Simulation summary

crystal	case	method	remark	result
reaction Mo(PhEt)2* + O* → Mo(cyclo[C(CHCH3)CHCHCHCHCH])(PhEt)* + OH* on Mo(110)	PhEt: ethylbenzene	harmonic transition-state theory on optB88-vdW//rev-vdW-DF2	the same calculation in rev-vdW-DF2 missed its lab check on barriers	log₁₀(k$_1$/s⁻¹), forward step, per site with θ = 1 for each adsorbed reactant, T = 200 °C -0.9; log₁₀(k$_1$/s⁻¹), forward step, per site with θ = 1 for each adsorbed reactant, T = 300 °C 1.5; log₁₀(k$_1$/s⁻¹), forward step, per site with θ = 1 for each adsorbed reactant, T = 400 °C 3.2; log10 of the reverse reaction rate per site in s⁻¹ at unit coverages and 300 °C -17.3
*CF$_3$CO → *CF$_2$CO + *F over Ru(0001)	-	harmonic transition-state theory on optB88-vdW//rev-vdW-DF2	the same calculation in rev-vdW-DF2 missed its lab check on barriers	log10 of the forward rate constant in s⁻¹ at 200 °C 5.4; log10 of the forward rate constant in s⁻¹ at 300 °C 6.7; log10 of the forward rate constant in s⁻¹ at 400 °C 7.6; log10 of the reverse reaction rate per site in s⁻¹ at unit coverages and 300 °C 2.3
reaction Rh(acac)(CO)2* → Rh(CH3C(O)CHC(CH2)O)(CO)2* + H* on Rh(111) precovered with 23.5 B per nm²	1.57 nm² cell, acac: acetylacetonate	harmonic transition-state theory on RPBE//rev-vdW-DF2	the surface itself rearranges; the layer has a lower arrangement that the search missed; the barrier may be too high, as the path starts above the reactants' lowest state; the search may have missed a lower arrangement of the layer; may be too fast, as any rise to the separated fragments isn't counted	log10 of the forward rate constant in s⁻¹ at 200 °C -11.6; log10 of the forward rate constant in s⁻¹ at 300 °C -7.5; log10 of the forward rate constant in s⁻¹ at 400 °C -4.7
the reaction ring-C6* → chain-C6* on Ru/Si-terminated CsCl-type RuSi(110)	chain-C6: a chain of bare carbon atoms, ring-C6: a ring of bare carbon atoms	harmonic transition-state theory on optB88-vdW//rev-vdW-DF2	the same calculation in rev-vdW-DF2 missed its lab check on barriers; the surface itself rearranges	log10 of the forward rate constant in s⁻¹ at 200 °C -6.2; log10 of the forward rate constant in s⁻¹ at 300 °C -2.7; log10 of the forward rate constant in s⁻¹ at 400 °C -0.3
C$_2$H$_2$(a) → 2 CH(a) over Ir(111)	-	harmonic transition-state theory on RPBE//rev-vdW-DF2	-	log10 of the forward rate constant in s⁻¹ at 200 °C 6.4; log10 of the forward rate constant in s⁻¹ at 300 °C 7.5; log10 of the forward rate constant in s⁻¹ at 400 °C 8.3; log10 of the reverse reaction rate per site in s⁻¹ at unit coverages and 300 °C 2.0; log10 of the reaction probability per gas-surface collision at 300 °C 0.0
Al(CH$_3$)Br$_2$* → AlBr$_2$* + CH$_3$* on Al-terminated Al$_3$Ti(110)	-	harmonic transition-state theory on r²SCAN+rVV10//rev-vdW-DF2	the same calculation in rev-vdW-DF2 missed its lab check on barriers	log10 of the forward rate constant in s⁻¹ at 200 °C 8.5; log10 of the forward rate constant in s⁻¹ at 300 °C 9.2; log10 of the forward rate constant in s⁻¹ at 400 °C 9.6; log10 of the reverse reaction rate per site in s⁻¹ at unit coverages and 300 °C 11.8; log10 of the reaction probability per gas-surface collision at 300 °C 0.0
reaction SiF* → F* + Si* on Si-terminated hexagonal MoSi2(10-11)	-	harmonic transition-state theory on rev-vdW-DF2	this method missed its lab check on barriers	log10 of the forward rate constant in s⁻¹ at 200 °C 1.8; log10 of the forward rate constant in s⁻¹ at 300 °C 3.7; log10 of the forward rate constant in s⁻¹ at 400 °C 5.0; log10 of the reverse reaction rate per site in s⁻¹ at unit coverages and 300 °C 4.6
the reaction Al(C2H5)2(MeCp)* → Al(C2H5)2* + (MeCp)* on Al/Sc-terminated Al3Sc(111)	-	harmonic transition-state theory on optB88-vdW//rev-vdW-DF2	the same calculation in rev-vdW-DF2 missed its lab check on barriers	log10 of the forward rate constant in s⁻¹ at 200 °C 11.2; log10 of the forward rate constant in s⁻¹ at 300 °C 11.5; log10 of the forward rate constant in s⁻¹ at 400 °C 11.7; log10 of the reverse reaction rate per site in s⁻¹ at unit coverages and 300 °C 3.6; log10 of the reaction probability per gas-surface collision at 300 °C 0.0
reaction chd* → cyclo[CH2CHCHCHCHCH]* + H* on Si-terminated C49-TiSi2(021) (axes a < c < b)	chd: 1,3-cyclohexadiene	harmonic transition-state theory on RPBE//rev-vdW-DF2	-	log10 of the forward rate constant in s⁻¹ at 200 °C 5.1; log10 of the forward rate constant in s⁻¹ at 300 °C 6.6; log10 of the forward rate constant in s⁻¹ at 400 °C 7.6; log10 of the reaction probability per gas-surface collision at 300 °C -12.0
loss of one F atom from adsorbed SiF₂I₂ to the surface, forming SiFI₂* and F*, on Si-terminated CoSi₂(111)	-	harmonic transition-state theory on rev-vdW-DF2	this method missed its lab check on barriers; the path may rise further; only an estimate, as no saddle converged	log10 of the forward rate constant in s⁻¹ at 200 °C 2.1; log10 of the forward rate constant in s⁻¹ at 300 °C 3.9; log10 of the forward rate constant in s⁻¹ at 400 °C 5.2; log10 of the reverse reaction rate per site in s⁻¹ at unit coverages and 300 °C -2.0; log10 of the reaction probability per gas-surface collision at 300 °C -9.4
reaction HMe-amd* → Me-amd* + H* on Ni/Si-terminated NiSi(111)	HMe-amd: N,N'-dimethylacetamidine, Me-amd: N,N'-dimethylacetamidinate	harmonic transition-state theory on rev-vdW-DF2	this method missed its lab check on barriers	log10 of the forward rate constant in s⁻¹ at 200 °C 7.7; log10 of the forward rate constant in s⁻¹ at 300 °C 8.7; log10 of the forward rate constant in s⁻¹ at 400 °C 9.4; log10 of the reverse reaction rate per site in s⁻¹ at unit coverages and 300 °C 4.5; log10 of the reaction probability per gas-surface collision at 300 °C 0.0
CoH(PF$_2$)(PF$_3$)* dissociation into CoH(PF$_2$)* and PF$_3$* on the Al/Co-terminated CoAl(110) surface	-	harmonic transition-state theory on RPBE//rev-vdW-DF2	an earlier saddle may be higher	log10 of the forward rate constant in s⁻¹ at 200 °C 1.6; log10 of the forward rate constant in s⁻¹ at 300 °C 3.5; log10 of the forward rate constant in s⁻¹ at 400 °C 4.8; log10 of the reverse reaction rate per site in s⁻¹ at unit coverages and 300 °C 3.3